First-principles data

r2SCAN with half a core hole run on underdense amorphous InGaZnO4 of density 5.53 g/cm³, O atom (of those within 4 Å) whose 1s level changes most at an O vacancy (charge +2) (remark: such values missed their lab check; a learned potential made the glass; some sites include a lasting rearrangement of the glass) finished: photon energy at which the O K-edge absorption cross-section rises to 0.25 Mb (mean of 33 sites, 1 eV broadening, calibrated on the experimental ZnO peak) = 531.74 eV, minimum O K-edge absorption onset over 33 sites (cross-section threshold 0.25 Mb, 1 eV broadening, calibrated to the measured ZnO peak) = 530.47 eV, O K-edge XANES onset energy (maximum across 33 sites, 0.25 Mb cross-section criterion, 1 eV broadening, energy scale aligned with the measured ZnO peak) = 533.23 eV, O K-edge onset std. dev. (1σ, 33 sites) = 0.74 eV, average O K-edge XAS onset for the 3 atoms with 1 Ga and 3 Zn nearest neighbors (σ_abs = 0.25 Mb, 1 eV broadening, calibrated against the measured peak of ZnO) = 532.40 eV, average O K-edge XAS onset for the 5 atoms with 2 In and 1 Ga nearest neighbors (σ_abs = 0.25 Mb, 1 eV broadening, calibrated against the measured peak of ZnO) = 531.25 eV